Simulation summary

compound; symmetry; method; bulk modulus [GPa]
Pb4SSe2Te; Cm, #8; GGA-PBEsol; 52
Ba3O9Sc4; R-3m, #166; SevenNet-l3i5 (machine-learned potential); 118
CuHf2Pd; Fm-3m, #225; PET-OMat-S (machine-learned potential); 135
AlC3Ga2W6; Cm, #8; SevenNet-0 (machine-learned potential); 192
AgAl2Ni; Fm-3m, #225; HSE12s; 135
CoIrNbRu; Pmmm, #47; MACE-MPA-0 (machine-learned potential); 280
Nb2Ta3V; R-3m, #166; SevenNet-0 (machine-learned potential); 156
La3BiAs2; Immm; HSE; 62
AsGa6P3Sb2; P1, #1; GGA-PBEsol; 69
As2BaNiZn; I-4m2, #119; GGA-PBEsol; 65
NbNi; Cmcm, #63; MACE-MPA-0 (machine-learned potential); 172
CuHg2InTeS3; P1; GGA-PBEsol; 60
CaO6Sc2Sn; R3, #146; GGA-PBEsol; 158
Al5Nb3; Fmm2, #42; GGA-PBEsol; 129
Ba4Ge3O10; I4/mmm, #139; MACE-MPA-0 (machine-learned potential); 115
BInPSb; R3m, #160; GGA-PBEsol; 55